Simulation summary

r2SCAN+U run on Mn1 Nb1 O4 [Cc] finished: volumetric mass density = 5.22 g/cm^3 [experiment: Mn1 Nb1 O4 (rutile, P42/mnm): density 5.02 g/cm³ (293 K, pycnometry)]